Simulation summary

When a (010)-oriented surface of hafnium palladium silicide HfPdSi (space group No. 62) (slab thickness = 3.9 Å) is calculated with PBE, the γ_surf is 1.89 J m-2.
When a (100)-oriented surface of hafnium nickel silicide HfNiSi2 (space group No. 31) (slab thickness = 7.7 Å) is calculated with WC (remark: doubtful: it includes the strain energy of another functional's geometry), the γ_surf is 1.65 J m-2.